formula; space group; method; net magnetic moment [μB per atom]
beta-platinum dioxide; -; rev-vdW-DF2; 0.00
RuIr₃B; P3m1; GGA-PBEsol; 0.00